According to HSE06, a BaCo2P2O8(01-12) slab (space group R-3) (O termination above Co, from the bulk band edges) has an ionization potential of 6.5 eV.
At the r2SCAN level, a triclinic CaGe2O5(100) slab (O termination above Ca, from the bulk band edges) shows an ionization potential of 7.7 eV.
At the HSE06 level, a Cu2C5NH4SCl(010) slab (space group Pc) (Cl termination above Cu and Cu, from the bulk band edges) shows an ionization potential of 6.0 eV.
At the r2SCAN level, a GdLa7O12(011) slab (space group I2_12_12_1) (LaO2 termination above O, 2 La, O, LaO2 and Gd, from the bulk band edges) shows an ionization potential of 4.4 eV.
According to HSE06, the (001) surface of BaAgAsS3 (space group C2/m) (ending in Ba over AsS2, from the bulk band edges) has an ionization potential of 4.8 eV.
According to HSE06, the (001) facet of Li2TeO3 (lithium tellurite) (space group C2/c) (Te termination above O, from the bulk band edges) has an ionization potential of 6.2 eV.
At the r2SCAN level, the (2-10) surface of Ba3P4O13 (space group P-1) (ending in O over O (out of 3 O), 2 O (out of 3 O) and 3 O, from the bulk band edges) shows an ionization potential of 8.0 eV.
At the r2SCAN level, the (20-1) facet of Bi2WO6 (bismuth tungstate) (space group C2/m) (O termination above O and Bi, from the bulk band edges) shows an ionization potential of 6.9 eV.
At the r2SCAN level, an YBO2Te(110) slab (space group Cmc2_1) (Te termination above Y, from the bulk band edges) shows an ionization potential of 4.9 eV.
According to r2SCAN, a monoclinic lanthanum tantalate(001) slab (O termination above La, from the bulk band edges) has an ionization potential of 5.8 eV.
At the HSE06 level, a NbEuNaKO5(101) slab (space group P4/nmm) (half a layer of Na termination above 2 O, from the bulk band edges) shows an ionization potential of 5.5 eV.
According to r2SCAN, a CuYBaS3(011) slab (space group Cmcm) (Cu termination above S, from the bulk band edges) has an ionization potential of 5.3 eV.
According to r2SCAN, the (110) surface of La3Os2O10 (space group C2/m) (ending in half a plane of La over O and O, from the bulk band edges) has an ionization potential of 3.7 eV.
At the r2SCAN+U level, the (110) surface of spinel MnFe2O4 (space group Fd-3m) (ending in half a plane of Fe over O, from the bulk band edges) shows an ionization potential of 5.6 eV.
At the HSE06 level, an AlZn2AgS4(001) slab (space group I-42m) (half a layer of Zn termination above 2 S, from the bulk band edges) shows an ionization potential of 6.4 eV.
At the HSE06 level, the (101) facet of Cu3PSe4 (copper selenophosphate) (space group I-42m) (half a layer of Cu termination above Se and Cu, from the bulk band edges) shows an ionization potential of 5.0 eV.
According to HSE06, the (110) surface of In2Te2S (space group Imm2) (ending in Te over In, from the bulk band edges) has an ionization potential of 6.2 eV.
At the r2SCAN+U level, the (010) facet of cryolite-type sodium hexafluorovanadate(III) (F termination above F, from the bulk band edges) shows an ionization potential of 5.8 eV.
According to HSE06, an ordered Mg0.25Hg0.5Cd0.25Se(001) slab (space group I-42m) (half a layer of Hg termination above 2 Se, from the bulk band edges) has an ionization potential of 6.0 eV.
At the r2SCAN level, a Na3SbO3(110) slab (space group I-43m) (Na termination above O and Sb, from the bulk band edges) shows an ionization potential of 4.4 eV.
According to HSE06, an ordered ZnGeAs0.5P1.5(001) slab (space group C2) (half a layer of As termination above Zn, from the bulk band edges) has an ionization potential of 5.0 eV.
According to r2SCAN, the (01-12) facet of Ca3WO6 (tricalcium tungstate) (space group R-3) (CaO2 termination above Ca, from the bulk band edges) has an ionization potential of 5.0 eV.
According to HSE06, a fergusonite lutetium tantalate(11-1) slab (space group C2/c) (O termination above Lu, from the bulk band edges) has an ionization potential of 6.6 eV.
At the r2SCAN level, the (001) facet of TlH2PO4 (thallium dihydrogen phosphate) (space group P2_1/c) (O termination above H, O and Tl, from the bulk band edges) shows an ionization potential of 7.5 eV.
According to HSE06, a ZnMg2LaP3(10-10) slab (space group P6_3/mmc) (Mg2P (out of Mg2ZnP3) termination above ZnP2 (out of Mg2ZnP3) and 2 La, from the bulk band edges) has an ionization potential of 4.8 eV.
According to r2SCAN, the (100) surface of Ca4As2S (space group I-42d) (ending in half a plane of Ca over As, from the bulk band edges) has an ionization potential of 3.7 eV.
According to HSE06, an YLiSiO4(12-1) slab (space group P2_1/c) (O termination above O and 2 O, from the bulk band edges) has an ionization potential of 8.3 eV.
According to r2SCAN+U, a CrBaP2O7(011) slab (space group P-1) (O termination above O and Ba, from the bulk band edges) has an ionization potential of 4.5 eV.
According to r2SCAN, the (10-11) facet of AgInS2 (silver indium sulfide) (space group R-3m) (half a layer of Ag termination above S, from the bulk band edges) has an ionization potential of 5.7 eV.
According to r2SCAN, the (10-11) surface of HoOF (space group R-3m) (ending in F over Ho, from the bulk band edges) (remark: 4f levels left out) has an ionization potential of 7.5 eV.
According to HSE06, a Hf3Sr4O10(100) slab (space group I4/mmm) (Hf3Sr4O10 termination above Hf3Sr4O10, from the bulk band edges) has an ionization potential of 5.3 eV.
According to r2SCAN, an ordered GeTe0.5Se0.5(10-14) slab (space group R-3m) (Ge2TeSe termination above Ge2TeSe, from the bulk band edges) has an ionization potential of 4.1 eV.